Sc4Pt3Al16 [P4/mmm] by r2SCAN -> calculated band gap with spin-orbit coupling 0.00 eV
tetragonal InPd6As [P4/mmm] by HSE06 -> calculated band gap with spin-orbit coupling 0.00 eV
monoclinic Pt4Mn3Nb2 [C2/m] by r2SCAN -> calculated band gap with spin-orbit coupling 0.00 eV
tetragonal Ir6CrMo [P4/mmm] by r2SCAN -> calculated band gap with spin-orbit coupling 0.00 eV
orthorhombic Ru6Sc5Sb [Immm] by r2SCAN -> calculated band gap with spin-orbit coupling 0.00 eV
tetragonal Ga2MnHf [P4/mmm] by r2SCAN -> calculated band gap with spin-orbit coupling 0.00 eV
monoclinic PuMgCaN3 [P21/m] by r2SCAN -> calculated band gap with spin-orbit coupling 0.00 eV
orthorhombic In2Au5Ca [Immm] by r2SCAN -> calculated band gap with spin-orbit coupling 0.00 eV
BaNiSbH2 [P63/mmc] by HSE06 -> calculated band gap with spin-orbit coupling 0.00 eV
orthorhombic GaRbTe [Cmcm] by r²SCAN+rVV10 -> calculated band gap with spin-orbit coupling 0.00 eV
Co4PdPt3 [C2/m] by r2SCAN -> calculated band gap with spin-orbit coupling 0.00 eV
tetragonal Zn2AuIr [P4/mmm] by r2SCAN -> calculated band gap with spin-orbit coupling 0.00 eV
tetragonal CmSiO4 [I41/amd] by r2SCAN -> calculated band gap with spin-orbit coupling 0.00 eV
tetragonal CoNi2Sb [P4/mmm] by r2SCAN -> calculated band gap with spin-orbit coupling 0.00 eV
tetragonal Pt6Ni2Fe [P42/mnm] by r2SCAN -> calculated band gap with spin-orbit coupling 0.00 eV
monoclinic Zn2AuBa8 [C2/m] by r2SCAN -> calculated band gap with spin-orbit coupling 0.00 eV
ScTaC2 [R-3m] by HSE06 -> calculated band gap with spin-orbit coupling 0.00 eV
rhombohedral Pb2AsAt [R-3m] by HSE06 -> calculated band gap with spin-orbit coupling 0.00 eV
monoclinic Pd4Zr2HfSb4 [Pm] by HSE06 -> calculated band gap with spin-orbit coupling 0.00 eV
MgPt7Ge2Bi2 [I4/mmm] by HSE06 -> calculated band gap with spin-orbit coupling 0.00 eV
SrCuPu2N4 [Cmcm] by r2SCAN -> calculated band gap with spin-orbit coupling 0.00 eV
orthorhombic Bi2RhCa3 [Pnma] by HSE06 -> calculated band gap with spin-orbit coupling 0.00 eV
cubic Bi3Ba4LiO12 [Im-3m] by HSE06 -> calculated band gap with spin-orbit coupling 1.94 eV
CrPd14Bi [P4/mmm] by r2SCAN -> calculated band gap with spin-orbit coupling 0.00 eV